Simulation summary

Q: What does DD-r²SCAN give for the F-H pair (F_O–H_i) in monoclinic hafnia [P21/c] (at the O site with 3 Hf neighbors (average distance 2.08 Å), spin moment 1 μB in the -1 charge state and 0 μB in the -2 charge state, with the -2 charge state in a metastable structure) (remark: one charge is never the lowest (negative U); from an extrapolated curve; such values missed their lab check)?
A: The lattice relaxation energy in charge state -2, starting from the relaxed structure of charge state -1 is 0.71 eV and the Huang–Rhys S of the final charge state -2 after a vertical transition at the geometry of charge state -1 is 19.

Task: estimate the DD-r²SCAN result for the O-vacancy pair (OC–VSi) in 4H-silicon carbide (hk pair with h on the C sublattice and k on the Si sublattice, net magnetic moment 1 μB when the charge is -1 and 0 μB when it is -2) (remark: such values missed their lab check).
Answer: lattice relaxation energy in charge state -1, starting from the relaxed structure of charge state -2 0.39 eV, Huang–Rhys S of the final charge state -1 after a vertical transition at the geometry of charge state -2 5.3, effective phonon energy at charge -1, -1/-2 configuration coordinate 66 meV, lattice relaxation energy in charge state -2, starting from the relaxed structure of charge state -1 0.42 eV, Huang–Rhys S of the final charge state -2 after a vertical transition at the geometry of charge state -1 5.5 and effective phonon energy at charge -2, -1/-2 configuration coordinate 70 meV

Q: What does DD-r²SCAN give for a substitutional Ag impurity at the Si site (AgSi) in β-silicon nitride (total magnetization (μB): 4 for q = +1, 3 for q = 0) (remark: the spin is unsure; such values missed their lab check)?
A: The lattice relaxation energy in charge state +1, starting from the relaxed structure of charge state 0 is 0.59 eV, the Huang–Rhys S of the final charge state +1 after a vertical transition at the geometry of charge state 0 is 11, the effective phonon energy at charge +1, +1/0 configuration coordinate is 40 meV, the lattice relaxation energy in charge state 0, starting from the relaxed structure of charge state +1 is 0.64 eV, the Huang–Rhys S of the final charge state 0 after a vertical transition at the geometry of charge state +1 is 12 and the effective phonon energy at charge 0, +1/0 configuration coordinate is 44 meV.

Q: What does HISS give for a substitutional Te impurity at the O site (TeO) in α-quartz silicon dioxide (total magnetization (μB): 1 for q = +3, 2 for q = +2) (remark: it has rearranged away from the named sites; an unsure charge correction; such values missed their lab check)?
A: The lattice relaxation energy in charge state +3, starting from the relaxed structure of charge state +2 is 2.05 eV, the Huang–Rhys S of the final charge state +3 after a vertical transition at the geometry of charge state +2 is 72, the effective phonon energy at charge +3, +3/+2 configuration coordinate is 25 meV, the lattice relaxation energy in charge state +2, starting from the relaxed structure of charge state +3 is 2.53 eV, the Huang–Rhys S of the final charge state +2 after a vertical transition at the geometry of charge state +3 is 160 and the effective phonon energy at charge +2, +3/+2 configuration coordinate is 14 meV.

Q: What does HSE06 give for Ni on Ge's site in diamond-cubic Ge [Fd-3m] (net spin 1 μB at charge -1 and 2 μB at charge -2) (remark: the spin is unsure; such values missed their lab check)?
A: The lattice relaxation energy in charge state -1, starting from the relaxed structure of charge state -2 is 0.06 eV, the Huang–Rhys S of the final charge state -1 after a vertical transition at the geometry of charge state -2 is 5.7, the effective phonon energy at charge -1, -1/-2 configuration coordinate is 11 meV, the lattice relaxation energy in charge state -2, starting from the relaxed structure of charge state -1 is 0.07 eV, the Huang–Rhys S of the final charge state -2 after a vertical transition at the geometry of charge state -1 is 6.7 and the effective phonon energy at charge -2, -1/-2 configuration coordinate is 11 meV.

Task: estimate the DD-r²SCAN result for a missing O atom (VO) in hexagonal lanthana (6-fold La-coordinated O site, mean distance 2.73 Å, total magnetic moment 0 μB for q = 0 and 1 μB for q = -1) (remark: one charge is never the lowest (negative U); from an extrapolated curve; such values missed their lab check).
Answer: lattice relaxation energy in charge state -1, starting from the relaxed structure of charge state 0 0.92 eV and Huang–Rhys S of the final charge state -1 after a vertical transition at the geometry of charge state 0 27

Task: estimate the r²SCAN result for Te on O's site in monoclinic ZrO2 [P21/c] (on the O site with 4 Zr neighbours at a mean 2.21 Å, net spin 1 μB at charge +5 and 0 μB at charge +4, in a metastable form at charge +5) (remark: it has rearranged away from the named sites; one charge is never the lowest (negative U); an unsure charge correction; such values missed their lab check).
Answer: lattice relaxation energy in charge state +5, starting from the relaxed structure of charge state +4 0.76 eV, Huang–Rhys S of the final charge state +5 after a vertical transition at the geometry of charge state +4 23, effective phonon energy at charge +5, +5/+4 configuration coordinate 24 meV, lattice relaxation energy in charge state +4, starting from the relaxed structure of charge state +5 0.96 eV, Huang–Rhys S of the final charge state +4 after a vertical transition at the geometry of charge state +5 30 and effective phonon energy at charge +4, +5/+4 configuration coordinate 26 meV

Q: What does HISS give for a missing O atom (VO) in sinoite (disilicon dinitride oxide) (total magnetization (μB): 0 for q = 0, 1 for q = -1) (remark: such values missed their lab check)?
A: The lattice relaxation energy in charge state 0, starting from the relaxed structure of charge state -1 is 1.15 eV, the Huang–Rhys S of the final charge state 0 after a vertical transition at the geometry of charge state -1 is 17, the effective phonon energy at charge 0, 0/-1 configuration coordinate is 58 meV, the lattice relaxation energy in charge state -1, starting from the relaxed structure of charge state 0 is 1.02 eV, the Huang–Rhys S of the final charge state -1 after a vertical transition at the geometry of charge state 0 is 15 and the effective phonon energy at charge -1, 0/-1 configuration coordinate is 57 meV.

Q: What does DD-r²SCAN give for Zn at an interstitial site (Zn_i) in diamond cubic silicon [Fd-3m] (total magnetization (μB): 1 for q = +1, 0 for q = 0) (remark: such values missed their lab check)?
A: The lattice relaxation energy in charge state +1, starting from the relaxed structure of charge state 0 is 0.01 eV, the Huang–Rhys S of the final charge state +1 after a vertical transition at the geometry of charge state 0 is 0.30, the effective phonon energy at charge +1, +1/0 configuration coordinate is 35 meV, the lattice relaxation energy in charge state 0, starting from the relaxed structure of charge state +1 is 0.01 eV, the Huang–Rhys S of the final charge state 0 after a vertical transition at the geometry of charge state +1 is 0.30 and the effective phonon energy at charge 0, +1/0 configuration coordinate is 35 meV.

Task: estimate the r²SCAN result for a substitutional Si impurity at the N site (SiN) in hexagonal gallium(III) nitride (total magnetization (μB): 1 for q = 0, 0 for q = -1) (remark: such values missed their lab check).
Answer: lattice relaxation energy in charge state 0, starting from the relaxed structure of charge state -1 0.44 eV, Huang–Rhys S of the final charge state 0 after a vertical transition at the geometry of charge state -1 11, effective phonon energy at charge 0, 0/-1 configuration coordinate 33 meV, lattice relaxation energy in charge state -1, starting from the relaxed structure of charge state 0 0.47 eV, Huang–Rhys S of the final charge state -1 after a vertical transition at the geometry of charge state 0 11 and effective phonon energy at charge -1, 0/-1 configuration coordinate 34 meV

Q: What does r²SCAN give for a substitutional Ir impurity at the Ga site (IrGa) in IGZO [P2/m] (cation-ordered structure, total magnetic moment 1 μB for q = +1 and 2 μB for q = 0) (remark: from an extrapolated curve; such values missed their lab check)?
A: The lattice relaxation energy in charge state 0, starting from the relaxed structure of charge state +1 is 0.98 eV and the Huang–Rhys S of the final charge state 0 after a vertical transition at the geometry of charge state +1 is 26.

Q: What does HSE06 give for Cu on In's site in bixbyite In2O3 [Ia-3] (on the In site with 6 O neighbours at a mean 2.18 Å, net spin 2 μB at charge 0 and 1 μB at charge -1, in a metastable form at charge -1) (remark: such values missed their lab check)?
A: The lattice relaxation energy in charge state 0, starting from the relaxed structure of charge state -1 is 0.92 eV, the Huang–Rhys S of the final charge state 0 after a vertical transition at the geometry of charge state -1 is 23, the effective phonon energy at charge 0, 0/-1 configuration coordinate is 36 meV, the lattice relaxation energy in charge state -1, starting from the relaxed structure of charge state 0 is 0.95 eV, the Huang–Rhys S of the final charge state -1 after a vertical transition at the geometry of charge state 0 is 28 and the effective phonon energy at charge -1, 0/-1 configuration coordinate is 30 meV.

Task: estimate the r²SCAN result for Tc incorporated on the Ga sublattice in monoclinic Ga2O3 (Ga site with O coordination number 6 and average bond distance 2.00 Å, supercell moment 1 μB for charge +3, 2 μB for charge +2, metastable atomic arrangement for charge +3) (remark: one charge would lose its carrier to a band; from an extrapolated curve; such values missed their lab check).
Answer: lattice relaxation energy in charge state +3, starting from the relaxed structure of charge state +2 0.67 eV and Huang–Rhys S of the final charge state +3 after a vertical transition at the geometry of charge state +2 16

Q: What does r²SCAN give for a substitutional Cu impurity at the Hf site (CuHf) in ordered Hf0.5Zr0.5O2 [Pc] (total magnetization (μB): 4 for q = +1, 3 for q = 0) (remark: one charge is never the lowest (negative U); the same atoms are lower as another defect; the spin is unsure; one charge would lose its carrier to a band; from an extrapolated curve; such values missed their lab check)?
A: The lattice relaxation energy in charge state +1, starting from the relaxed structure of charge state 0 is 0.52 eV and the Huang–Rhys S of the final charge state +1 after a vertical transition at the geometry of charge state 0 is 15.

Task: estimate the HSE06 result for a substitutional Se impurity at the O site (SeO) in alpha-aluminum oxide [R-3c] (total magnetization (μB): 0 for q = +6, 1 for q = +5) (remark: it has rearranged away from the named sites; an unsure charge correction; such values missed their lab check).
Answer: lattice relaxation energy in charge state +6, starting from the relaxed structure of charge state +5 1.26 eV, Huang–Rhys S of the final charge state +6 after a vertical transition at the geometry of charge state +5 24, effective phonon energy at charge +6, +6/+5 configuration coordinate 42 meV, lattice relaxation energy in charge state +5, starting from the relaxed structure of charge state +6 2.50 eV, Huang–Rhys S of the final charge state +5 after a vertical transition at the geometry of charge state +6 57 and effective phonon energy at charge +5, +6/+5 configuration coordinate 39 meV